DFT results

bare Cu(100), band of the rock of CH3 bonded to Si (the lower in wavenumber of 2 such; 3 modes per cell) at the reacting site after the step SiMe3(NMe2) → SiMe3* + NMe2*, 1.0 nm² cell by r2SCAN+rVV10 (remark: such values missed their lab check in r2SCAN+rVV10; the product may have lower forms) -> min. harmonic freq. in the band 681 cm^-1, position of the band's highest-lying mode in the harmonic approximation 715 cm^-1
Zn_5/(2×1)-O/Mo(110) (θ_O = 0.5 ML, O at 3-fold hollow sites), most stable configuration found, no reaction with the surface by RPBE (remark: the same calculation in r2SCAN+rVV10 missed its lab check; a larger cell may hold a lower, longer shape; rests on an intact structure that is metastable against reacting with the surface; a cluster changed between flat and heaped in this method; the flat form isn't level) -> energy required to detach a single atom from the cluster onto the bare surface as an isolated adatom 0.32 eV
amorphous In-Zn oxide (In:Zn = 1:1), Zn atom (bonded to 4 O at 1.90 to 2.06 Å), defect-free, quenched sample 5 by DFT (r2SCAN) (remark: such values missed their lab check; a learned potential made the glass) -> ⁶⁷Zn C_Q -23.3 MHz, quadrupolar asymmetry 0.55
4H-carborundum, B-Ga pair (B_Si–Ga_Si), polytype 4H, defect charge 0, Si position with 4-fold C coordination at 1.89-1.90 Å by DFT (r2SCAN) -> atoms-in-molecules (AIM) charge of one carbon atom 1.2 Å from the defect's center -2.23 e, atoms-in-molecules (AIM) charge of one carbon atom 2.3 Å from the defect's center -2.61 e, Bader charge of one C atom 2.4 Å from the defect center (lower value of the 2 types at that distance) -2.58 e, 2-atom average QTAIM charge for the higher-valued of 2 kinds of C site 2.4 Å from the defect centre -2.50 e, Si Bader charge averaged over 2 atoms located 2.6 Å from the center of the defect 2.75 e, atoms-in-molecules (AIM) charge of one silicon atom 2.7 Å from the defect's center 2.74 e
aqueous conversion of [Mn(C4H3O6)(H2O)3]⁻ (octahedral, sextet, ligand bound by 1 alcohol O and 2 carboxyl O, protonated at alcohol O) to [Mn(C4H4O6)(OH)(H2O)2]⁻ (octahedral, sextet, ligand bound by 2 alcohol OH and 1 carboxyl O, protonated at coordinated alcohol O ×2), balanced by liquid water; ligand, in any protonation state: L-tartrate by ωB97M-V/SMD//B3LYP-D4 with no outer waters (remark: not checked against measurements) -> Gibbs energy change under standard-state conditions at 25 °C 7.9 kJ mol⁻¹
the reaction ZrI4* + SiCl3* → ZrI3* + SiCl3I* on Si-terminated ZrSi2(021) (axes c < a < b) by r2SCAN+rVV10//rev-vdW-DF2 (remark: the same calculation in rev-vdW-DF2 missed its lab check; only an estimate, as no saddle converged; the top lies below the separated reactants or products) -> activation energy relative to the separately adsorbed reactants 0.92 eV
amorphous In-Ga-Zn-O (In:Ga:Zn = 10:1:1), O atom (bonded to 3 In at 2.02 to 2.16 Å), quenched, defect-free, sample ID 7 by DFT (r2SCAN) (remark: such values missed their lab check; a learned potential made the glass; the sign means little, as η is near 1) -> ¹⁷O NMR quadrupolar coupling parameter C_Q 5.07 MHz, quadrupolar asymmetry 0.96
clean Ir(111) surface, band of the symmetric C-H stretch of CH2 bonded to C and Zn (one mode per cell) at the reacting site after the step ZnEt2 → ZnEt* + Et*, computational cell 1.0 nm² in area by rev-vdW-DF2 (remark: not checked against measurements; the product may have lower forms) -> absolute IR intensity A per cell (E-field perpendicular to the surface) 2.6 km/mol